DFT results

Te2PtS6 in C2/m was studied in rVV10, where its volume equals 24.0 Å³ per atom. CuInNO in Pmc21, No. 26 was studied in DFT-HSE06, where its volume equals 13.6 Å³ per atom. Within DFT-PBEsol, SiGe9 in I-4m2, No. 119 (uniaxially strained by +0.8% along [110]) is found to have an energy relative to the unstrained cell of 0.433 meV/atom and a uniaxial stress, positive in tension of 0.776 GPa. As measured, Ga (phase not stated) has a band gap of 0 eV (a metal, no gap). Within MS1, elemental gallium in Cmcm, No. 63 is found to have a calculated band gap of 0.00 eV. ZnCd3S4 in P63mc was studied in DFT-r2SCAN, where its highest zone-centre vibration of the computed cell equals 313.4 cm⁻¹ and its energy of mixing from CdS and ZnS in the P63mc structure equals 7.325 meV/atom. Within r²SCAN+rVV10, TaNb2N in Cmmm, No. 65 is found to have a density of states within about 0.2 eV of the Fermi level of 0.568 states/eV per atom and a mean Fermi velocity of 4.072 10⁵ m/s. Within DFT-r2SCAN, LiAgGa2S4 in I-42m, No. 121 (-1.2% equibiaxial strain in (001)) is found to have a volume of 20.4 Å³ per atom. Within vdW-DF3-opt2, SnCdTe2 in P3m1, No. 156 (remark: without LO-TO splitting) is found to have a highest zone-center phonon frequency of 168 cm⁻¹.